Simulation summary

Compound; Space group; Functional; Remark; E_mix (ref. CaMg2Al2N4 and SrMg2Al2N4, both Cm) [meV atom⁻¹]
SrCaMg4Al4N8; P1; optB88-vdW; doubtful: it includes the strain energy of another functional's geometry; 3.229